According to DD-RSH-CAM, interstitial P in zinc-blende CdTe in F-43m has a r$_{min}$(P–Te), charge state q = +3 of 2.54 Å, a r$_{min}$(P–Cd), charge state q = +1 of 2.48 Å, a r$_{min}$(P–Te), charge state q = 0 of 2.45 Å and a r$_{min}$(P–Cd), charge state q = -1 of 2.47 Å.